* ordered Na0.5Li0.5BC [P-6m2, #187], +2% uniaxial deformation along [0001]: r²SCAN mean transverse strain ε_trans -0.002 %
* Pt8Al [I4/mmm, #139], -1% uniaxial deformation along [001]: r²SCAN mean transverse strain ε_trans 0.423 %